Calculated properties

When the (100) surface of ScFe2Ir4Zn [P4/mmm] is calculated with r2SCAN, the specific surface energy is 2.24 J/m².